Computed values

Crystal; System; Functional; Remark; Nuclear quadrupole coupling constant C_Q of ⁷¹Ga [MHz]
InGaZnO4 quenched into the amorphous state at 270 K ps⁻¹; "Ga atom (bonded to 4 O; 3.78 Å from the defect) at an O vacancy holding two H (charge 0; as two H on metals; the missing O was bonded to 3 Zn; nearest metals Zn at 1.6 Å, Zn at 2.1 Å, Zn at 2.3 Å, Zn at 3.1 Å and In at 3.7 Å)"; LAK on r2SCAN geometries; "such values missed their lab check; a learned potential made the glass"; 26.6